{"compound": "BaMgGe", "space_group": "F-43m", "method": "PBEsol", "remark": "without LO-TO splitting", "top zone-centre optical mode [cm-1]": 177}
{"compound": "Pb2SnZrO6", "space_group": "P4/mmm", "method": "SevenNet-l3i5 (machine-learned potential)", "remark": "without LO-TO splitting", "top zone-centre optical mode [cm-1]": 760}
{"compound": "GdInGa2O6", "space_group": "Cm", "method": "SevenNet-l3i5 (machine-learned potential)", "remark": "without LO-TO splitting", "top zone-centre optical mode [cm-1]": 642}
{"compound": "antifluorite Na2Se", "system": "-2% [001] uniaxial strain", "method": "PBE", "remark": "without LO-TO splitting", "top zone-centre optical mode [cm-1]": 187}
{"compound": "rock-salt YAs", "space_group": "Fm-3m", "system": "at 3 GPa", "method": "PET-OMAD-S (machine-learned potential)", "remark": "without LO-TO splitting", "top zone-centre optical mode [cm-1]": 194}
{"compound": "Ga4TeSeS2", "space_group": "P3m1", "method": "PBE+D3(BJ)", "remark": "doubtful; without LO-TO splitting", "top zone-centre optical mode [cm-1]": 324}
{"compound": "CaPbTe2", "space_group": "P4/mmm", "system": "under biaxial strain of +0.8% in the (001) plane", "method": "PBE", "remark": "without LO-TO splitting", "top zone-centre optical mode [cm-1]": 144}
{"compound": "Au4NBr", "space_group": "I-4m2", "method": "PET-MAD-S 1.6 (machine-learned potential)", "remark": "without LO-TO splitting", "top zone-centre optical mode [cm-1]": 492}
{"compound": "Al4As3Sb", "space_group": "R3m", "method": "LDA", "remark": "without LO-TO splitting", "top zone-centre optical mode [cm-1]": 383}
{"compound": "Bi2Te2S", "space_group": "R-3m", "system": "+3.6% biaxial strain in (0001), no Poisson relaxation", "method": "PET-OMAD-S+D3(BJ) (machine-learned potential)", "remark": "without LO-TO splitting", "top zone-centre optical mode [cm-1]": 190}
{"compound": "AuCd", "space_group": "Pm-3m", "system": "cell parameters taken from AuZn", "method": "PBE", "remark": "without LO-TO splitting", "top zone-centre optical mode [cm-1]": 179}
{"compound": "YAl3N4", "space_group": "P3m1", "system": "cell parameters taken from ScAl3N4", "method": "PBEsol", "remark": "without LO-TO splitting", "top zone-centre optical mode [cm-1]": 859}
{"compound": "CuAu-ordered Ga0.5Al0.5N", "system": "[110], [001] shear strain component = +1.5%", "method": "PBEsol", "remark": "without LO-TO splitting", "top zone-centre optical mode [cm-1]": 688}
{"compound": "YAlPAs", "space_group": "R3m", "system": "cell parameters taken from InAlPAs", "method": "PBE", "remark": "without LO-TO splitting", "top zone-centre optical mode [cm-1]": 365}
{"compound": "PbSiN2", "space_group": "P3m1", "method": "r2SCAN+rVV10", "remark": "without LO-TO splitting", "top zone-centre optical mode [cm-1]": 952}
{"compound": "MgGa2GeN4", "space_group": "I-4", "system": "under biaxial strain of +1.5% in the (001) plane", "method": "PET-OMat-S (machine-learned potential)", "remark": "without LO-TO splitting", "top zone-centre optical mode [cm-1]": 649}